optB88-vdW//r2SCAN+rVV10 predicts that an inhibitor layer of butylamine (bound by BuNH2 + OH* → C4H10N* + H2O) on amorphous SiO2 with 4.1 OH per nm² (1.45 nm² cell) (remark: r2SCAN+rVV10 missed its lab check on layers' densities and losses; one patch of a glass that a learned potential made; the full layer is unfavourable at 200 °C and 100 Pa; the slab has a lower form; this layer may not form) has a reaction energy per additional molecule on increasing the coverage from 2.8 to 3.4 nm⁻² of 0.16 eV and a reaction energy per additional molecule on increasing the coverage from 3.4 to 4.1 nm⁻² of 0.82 eV.
ωB97M-V//r2SCAN+rVV10 predicts that an inhibitor layer of trichloro(propyl)silane (bound by Si(nPr)Cl3 + H* → SiC3H7Cl2* + HCl) on amorphous Si₃N₄ with 4.3×10¹⁴ cm⁻² NH₂ and 4.3×10¹⁴ cm⁻² NH (slab cell with a surface area of 1.16 nm²) (remark: r2SCAN+rVV10 missed its lab check on layers' densities and losses; one patch of a glass that a learned potential made; sensitive to the site; the slab has a lower form) has a reaction energy per additional molecule on increasing the coverage from 0 to 0.9 nm⁻² of -0.68 eV, a reaction energy per additional molecule on increasing the coverage from 0.9 to 1.7 nm⁻² of -0.44 eV, a reaction energy per additional molecule on increasing the coverage from 1.7 to 2.6 nm⁻² of -0.14 eV and a reaction energy per additional molecule on increasing the coverage from 2.6 to 3.4 nm⁻² of 0.45 eV.
optB88-vdW on rev-vdW-DF2 geometries predicts that an ordered monolayer of the alkyne C6H10 (R-C≡CH → RCC* + ½ H2, R = butyl) on bare (111)-oriented copper surface (remark: not checked against measurements; a small difference, which magnifies errors) has a ΔE per added molecule (3.64 → 4.55 molecules/nm², ΔE < 0 favorable) of -0.9 eV and a ΔE per added molecule (4.55 → 5.21 molecules/nm², ΔE < 0 favorable) of -0.8 eV.
r2SCAN+rVV10 on rev-vdW-DF2 geometries gives an ordered monolayer of the carboxylic acid C13H23F3O2 (R-COOH → RCOO* + H*, R = 12,12,12-trifluorododecyl, H* on a surface anion) on α-Al₂O₃ (surface orientation (0001), no adsorbates) (remark: not checked against measurements; a small difference, which magnifies errors; at one density or more, includes a rearrangement of the surface; at one density or more, a surface atom has sunk, which raises the work function, and another form may be as low) a ΔE per added molecule (3.41 → 3.83 molecules/nm², ΔE < 0 favorable) of -4.0 eV.
BEEF-vdW on rev-vdW-DF2 geometries predicts that an ordered monolayer of the carboxylic acid C13H23F3O2 (R-COOH → RCOO* + ½ H2, R = 12,12,12-trifluorododecyl) on bare (0001)-oriented ruthenium surface (remark: not checked against measurements; a small difference, which magnifies errors) has a ΔE per added molecule (3.17 → 3.97 molecules/nm², ΔE < 0 favorable) of -2.3 eV and a ΔE per added molecule (3.97 → 4.54 molecules/nm², ΔE < 0 favorable) of -1.3 eV.
RPBE//r2SCAN+rVV10 gives an inhibitor layer of 3-hexyne (bound by hexyne → C6H9* + ½ H2) on W (110), bare (slab cell with a surface area of 1.48 nm²) (remark: r2SCAN+rVV10 missed its lab check on layers' densities and losses) a reaction energy per additional molecule on increasing the coverage from 0 to 0.7 nm⁻² of -2.27 eV, a reaction energy per additional molecule on increasing the coverage from 0.7 to 1.3 nm⁻² of -2.22 eV, a reaction energy per additional molecule on increasing the coverage from 1.3 to 2 nm⁻² of -1.87 eV, a reaction energy per additional molecule on increasing the coverage from 2 to 2.7 nm⁻² of -1.81 eV, a reaction energy per additional molecule on increasing the coverage from 2.7 to 3.4 nm⁻² of 0.29 eV and a reaction energy per additional molecule on increasing the coverage from 3.4 to 4 nm⁻² of 2.81 eV.
optB88-vdW//r2SCAN+rVV10 predicts that an inhibitor layer of phenylphosphonic acid (bound by PhPO3H2 → PC6H6O3* + ½ H2) on bare Mo(110) (1.54 nm² cell) (remark: r2SCAN+rVV10 missed its lab check on layers' densities and losses) has a reaction energy per additional molecule on increasing the coverage from 0 to 0.7 nm⁻² of -4.67 eV, a reaction energy per additional molecule on increasing the coverage from 0.7 to 1.3 nm⁻² of -4.73 eV, a reaction energy per additional molecule on increasing the coverage from 1.3 to 2 nm⁻² of -4.99 eV and a reaction energy per additional molecule on increasing the coverage from 2 to 2.6 nm⁻² of -1.60 eV.
optB88-vdW//r2SCAN+rVV10 gives an inhibitor layer of butanethiol (bound by BuSH → C4H9S* + ½ H2) on bare Co(0001) (1.47 nm² cell) (remark: r2SCAN+rVV10 missed its lab check on layers' densities and losses) a reaction energy per additional molecule on increasing the coverage from 4.1 to 4.8 nm⁻² of -2.15 eV, a reaction energy per additional molecule on increasing the coverage from 4.8 to 5.4 nm⁻² of -1.69 eV, a reaction energy per additional molecule on increasing the coverage from 5.4 to 6.1 nm⁻² of -1.71 eV and a reaction energy per additional molecule on increasing the coverage from 6.1 to 6.8 nm⁻² of 1.33 eV.